Sc$_2$TiN$_3$ (P$\bar{3}$m1), spin-orbit: if heavy
functional: isotropic Eliashberg theory in r²SCAN
superconducting critical temperature T$_c$ (isotropic Migdal–Eliashberg, r2SCAN, with any spin–orbit coupling correction): 0.4 K